{"formula": "LiYSn3Te5 (lithium yttrium tin telluride)", "sg": "R3m", "xc": "HSE06+D3", "cell volume per atom [Å^3/atom]": 29}
{"formula": "MgScN2", "sg": "R-3m", "xc": "r²SCAN", "cell volume per atom [Å^3/atom]": 11}
{"formula": "intermetallic NaInPb2", "sg": "P4/mmm", "xc": "r²SCAN", "cell volume per atom [Å^3/atom]": 28}
{"formula": "Ca2Hg2ZrTi3O12", "sg": "P21/c", "xc": "r²SCAN", "cell volume per atom [Å^3/atom]": 12}
{"formula": "MgHgSi (magnesium mercury silicide)", "sg": "F-43m", "xc": "r²SCAN", "cell volume per atom [Å^3/atom]": 21}
{"formula": "Cd2Sn2Sb3 (cadmium tin antimonide)", "sg": "R-3m", "xc": "rev-vdW-DF2", "cell volume per atom [Å^3/atom]": 28}
{"formula": "zinc fluorosilicate", "sg": "R-3", "xc": "r²SCAN", "cell volume per atom [Å^3/atom]": 11}
{"formula": "InAsS3", "sg": "Pnma", "xc": "r²SCAN+rVV10", "cell volume per atom [Å^3/atom]": 23}
{"formula": "intermetallic Ba3Ir3Al2", "sg": "P-62m", "xc": "vdW-DF3-opt2", "cell volume per atom [Å^3/atom]": 27}
{"formula": "TlCdAsSe3", "sg": "Pmn21", "xc": "r²SCAN+rVV10", "cell volume per atom [Å^3/atom]": 30}
{"formula": "K2I4O11", "sg": "C2/c", "xc": "HSE06", "cell volume per atom [Å^3/atom]": 22}
{"formula": "intermetallic Mn4Fe3Co8Al", "sg": "Pm-3m", "xc": "r²SCAN", "cell volume per atom [Å^3/atom]": 11}
{"formula": "BPON2", "sg": "P21", "xc": "r²SCAN", "cell volume per atom [Å^3/atom]": 9}
{"formula": "intermetallic K2Na6PdGa", "sg": "P4/nmm", "xc": "r²SCAN", "cell volume per atom [Å^3/atom]": 39}
{"formula": "Li3Y2Zr5N9 (lithium yttrium zirconium nitride)", "sg": "R3m", "xc": "PBEsol", "cell volume per atom [Å^3/atom]": 12}
{"formula": "CuZnAsO4", "sg": "Pnma", "xc": "r²SCAN+U", "cell volume per atom [Å^3/atom]": 11}
{"formula": "CsTiBO4", "sg": "F-43m", "xc": "r²SCAN", "cell volume per atom [Å^3/atom]": 16}
{"formula": "Li2CuVSe4", "sg": "P-42m", "xc": "r²SCAN", "cell volume per atom [Å^3/atom]": 26}
{"formula": "PbTi3O7 (lead titanium oxide)", "sg": "R-3m", "xc": "HSE06", "cell volume per atom [Å^3/atom]": 11}
{"formula": "Na3SrFe2(PO4)3", "sg": "C2/c", "xc": "r²SCAN+U", "cell volume per atom [Å^3/atom]": 12}
{"formula": "cubic perovskite potassium bismuthate", "sg": "Pm-3m", "xc": "r²SCAN", "cell volume per atom [Å^3/atom]": 15}
{"formula": "ScTa2B6 (scandium tantalum boride)", "sg": "P6/mmm", "xc": "r²SCAN", "cell volume per atom [Å^3/atom]": 9}
{"formula": "MnCrVO6 (manganese chromium vanadium oxide)", "sg": "P-1", "xc": "r²SCAN+U", "cell volume per atom [Å^3/atom]": 11}
{"formula": "intermetallic Ba6PdPt2", "sg": "P-3m1", "xc": "r²SCAN+rVV10", "cell volume per atom [Å^3/atom]": 44}